First-principles data

* Y₄GaAs₅ (Imm2, #44): PET-OMat-S (machine-learned potential) Voigt–Reuss–Hill shear modulus 6.48 GPa, VRH Young's modulus 18.53 GPa, Poisson's ratio νH in the Hill approximation 0.430, polycrystalline longitudinal elastic wave velocity vl 3.559 km/s, transverse elastic wave velocity in the polycrystal 1.245 km/s, Debye temperature (elastic) 133.0 K
* FePt₂Cd (P4/mmm, #123): DFT (PBEsol) polycrystalline longitudinal elastic wave velocity vl 4.326 km/s, transverse elastic wave velocity in the polycrystal 2.169 km/s, Debye temperature (elastic) 293.5 K